Compound; Space group; System; Functional; Remark; Result
Y3AlO6; Cmc21, no. 36; magnesium dopant on an aluminum site; r²SCAN with HSE06 band edges; further charges may be stable; "(-1/0) charge transition level above the VBM 1.10 eV; (-1/0) charge transition level below the CBM 4.98 eV"
orthorhombic distrontium silicide; -; carbon dopant on a silicon site; r²SCAN with HSE06 band edges; -; "(+1/+2) charge transition level above the VBM 0.19 eV; (+1/+2) charge transition level below the CBM 0.63 eV; (0/+1) charge transition level above the VBM 0.72 eV; (0/+1) charge transition level below the CBM 0.09 eV"